{"compound": "vanadium dioxide", "space_group": "Pnma", "method": "DFT (PBE)", "maximum magnetic moment on an individual atom [μB]": 0.85, "Js [T]": 0.43, "modulus of the electron spin polarization P(EF) [%]": 99, "energy of the lowest non-ferromagnetic order relative to the ferromagnetic state [meV per magnetic atom]": 7}
{"compound": "CaFe2O4-type NaCrTiO4", "method": "r2SCAN+U", "E_f [eV per atom]": -2.7}
{"compound": "BaPdH6", "space_group": "R-3m", "method": "DFT (r2SCAN)", "E_f [eV per atom]": -0.3}
{"compound": "Cu13Ti5Se16", "space_group": "I-4", "method": "hybrid DFT (HSE06)", "HSE06 band gap [eV]": 1.81}